First-principles data

At the r2SCAN ΔSCF level, the Si_Ga–Zn_Ga center in zinc-blende GaP (charge 0, atom: P with 1 Si at 2.26 Å, 2 Ga at 2.38 Å and 1 Zn at 2.39 Å, 2.3 Å from the defect) (remark: such values missed their lab check, which had only other elements; one k-point can split like atoms by about 0.3 eV) shows a ΔBE(P 2p) vs. defect-free bulk of 0.12 eV, an initial-state component of the phosphorus 2p XPS chemical shift, referenced to the defect-free host of 0.06 eV and a final-state relaxation contribution to the P 2p BE shift from the perfect-lattice value of 0.06 eV.